First-principles data

CdCuInO<sub>3</sub> (P3m1, #156) / LDA (VWN) / N(E) within ~0.2 eV of E<sub>F</sub> 0.364 states/eV per atom
Ga<sub>4</sub>Mn (Im-3m, #229) / PBE / average volume per atom 18 Å³ per atom
S (P3<sub>2</sub>21, #154) / PBE0 / calculated energy band gap 3.8 eV [experiment: S (orthorhombic, Fddd): band gap 2.6 eV]
Fe<sub>4</sub>GdMn<sub>8</sub> (I4/mmm, #139) / PBE+U / net spin moment 0.2 μB per atom